According to PBE0-D3(BJ)//ωB97X-D3(BJ), the gas-phase dissociation NbF5(NCMe) → NbF4(NCMe) + F (NCMe: acetonitrile) (remark: not checked against measurements) has a bond dissociation energy at 0 K of 5.15 eV. According to PBE0-D3(BJ)//ωB97X-D3(BJ), the gas-phase dissociation Mo(CO)5(NMe3) → Mo(CO)4(NMe3) + CO (remark: not checked against measurements) has a bond dissociation energy at 0 K of 1.57 eV.